Task: estimate the PBEsol result for the Bi impurity on the (100) surface of Cu (Fm-3m) (unreconstructed, with the step along [011], on the vicinal (9 -1 1) surface with terraces 11.4 Å wide, one Bi per 7.6 Å of step, with Bi in place of a top-layer Cu atom at the step's foot) (remark: the guest largely left this site as it relaxed; converged only to about 0.04 eV).
Answer: ΔΦ relative to the clean surface -0.10 eV

Task: estimate the optB88-vdW//rev-vdW-DF2 result for Ir(CH2CHCHCH2)* → Ir* + CH2CHCHCH2* on the Ir(100) surface (remark: this method puts whole depositions too far uphill).
Answer: energy of reaction with all species adsorbed separately -0.07 eV

Task: estimate the transition-state theory on r2SCAN+rVV10 result for a zirconium adatom on aluminum (100) (remark: this method missed its lab check on barriers).
Answer: surface-diffusion hop rate per path, lowest-barrier direction, 25 °C 0.87 s⁻¹, surface-diffusion hop rate per path, lowest-barrier direction, 100 °C 300 s⁻¹, surface-diffusion hop rate per path, lowest-barrier direction, 250 °C 230000 s⁻¹ and surface-diffusion hop rate per path, lowest-barrier direction, 400 °C 9e+06 s⁻¹

Task: estimate the HSE06 on r2SCAN geometries result for a Ga atom (bonded to 5 O; 3.52 Å from the defect) at an O vacancy (charge 0; the missing O was bonded to 1 In, 2 Ga and 1 Zn; nearest metals Ga at 1.5 Å, Zn at 1.8 Å, In at 2.3 Å, Ga at 2.8 Å and Zn at 3.1 Å) in a-InGaZnO (In:Ga:Zn = 1:4:1) (remark: such values missed their lab check; a learned potential made the glass).
Answer: nuclear quadrupole coupling constant C_Q of ⁷¹Ga 12.5 MHz

Q: What does r²SCAN give for a Zn atom (neighbours O at 1.89, 1.92, 2.01 and 2.05 Å; nearest metal In at 2.87 Å) in a-InGaZnO (In:Ga:Zn = 2:1:2) (defect-free, quenched sample 6) (remark: not checked against measurements; a learned potential made the glass)?
A: The Zn 1s BE shift (initial state only) vs. mean Zn BE of the defect-free film is 0.04 eV.

Q: What does PBEsol ΔSCF on r2SCAN+rVV10 geometries give for a surface O atom (bonded to 3 Y, and to Hf of the adsorbate; 0.6 Å below the adsorbate-free surface's top heavy atom; one of 3 alike) beside reacted HfCl4 (split into Cl3Hf (on O and Y) and Cl (on Y)) on hydroxylated cubic bixbyite Y2O3(111) (3.1 bridging OH/nm²) (coverage 0.52 per nm²) (remark: its lab check passed, but had no case like this; other products may be lower)?
A: The O 1s binding energy (referenced to the vacuum level of the adsorbate-free surface, calibrated to one measured line) is 533.75 eV and the ΔEB(O 1s) relative to the substrate line is 0.60 eV.

Task: estimate the transition-state theory on r2SCAN+rVV10 result for the reaction O-Ti(OEt)3* + H2O → O-Ti(OH)(OEt)2* + EtOH (co-reactant's ligand exchange; following O-H* + Ti(OEt)4 → O-Ti(OEt)3* + EtOH; the grafted Ti is bonded to one O and one OH of the surface) on anatase TiO2(001) surface hydroxylated with 4.7 singly coordinated (terminal) OH per nm² (1.28 nm² cell) (remark: this method missed its lab check on barriers; the products lie above the transition state).
Answer: log₁₀ of the first-order rate constant for reaction from the adsorbed state, in s⁻¹, at 300 °C 7.7 and log₁₀ of the first-order rate constant for reaction from the adsorbed state, in s⁻¹, at 400 °C 8.6

Q: What does r²SCAN give for an ordered substitutional alloy with Hf occupying 1/8 of the Ti sites in TiN (Fm-3m) (neutral Ti7HfN8 cell of symmetry Fm-3m, in tension along [100], other stresses relaxed)?
A: The tensile stress (true) at 1% extension is 5.18 GPa, the tensile stress (true) at 2.5% extension is 11.9 GPa, the tensile stress (true) at 5% extension is 21.0 GPa, the tensile stress (true) at 7.5% extension is 27.4 GPa, the tensile stress (true) at 10% extension is 31.4 GPa and the tensile stress (true) at 12.5% extension is 33.0 GPa.

Q: What does r2SCAN+rVV10 give for one Ca atom on suspended single-layer 1H-MoSe2 with two adjacent Se2 double vacancies, each an empty column (remark: not checked against measurements; assumes that the spin changes freely; leaving the opening costs more)?
A: The through-sheet diffusion barrier from where the atom lands is 1.24 eV.

Task: estimate the RPBE//rev-vdW-DF2 result for the surface step Al(CH3)2Cl(ads) → Al(CH3)Cl(ads) + CH3(ads) on Al/Sc-terminated Al3Sc(111) with a preadsorbed CH3 coverage of 8.6 nm⁻² (1.16 nm² cell) (remark: the reactant is unbound in this method, so this means little).
Answer: forward activation barrier from the adsorbed reactant 2.91 eV

Q: What does HSE06 give for Ta on Zr's site next to a vacancy of O in monoclinic ZrO2 (P21/c) (in its lowest form at each charge) (remark: not checked against measurements)?
A: The ΔEf (q = +1, EF = E_VBM) at a hydrostatic volume change ΔV/V0 = -1.5% is -98 meV, the ΔEf (q = +1, EF = E_VBM) at a hydrostatic volume change ΔV/V0 = +1.5% is 71 meV, the ΔE_form (-2% biaxial strain, (001) plane, q = +1, EF at VBM) is -281 meV, the ΔE_form (+2% biaxial strain, (001) plane, q = +1, EF at VBM) is 122 meV, the change in defect formation energy at -1% strain under uniaxial stress along [100], charge state +1, Fermi level at the VBM is -50 meV and the change in defect formation energy at +1% strain under uniaxial stress along [100], charge state +1, Fermi level at the VBM is 45 meV.

Q: What does DD-PBE0 on HSE06 geometries give for a palladium-for-silicon substitution (PdSi) in β-Si3N4 (charge -2, spin 1, about Cs symmetry, nucleus: Pd with 4 N at 2.03 to 2.06 Å, part of the defect and with the most spin)?
A: The atomic spin population (Voronoi partitioning) is 1.262 electrons.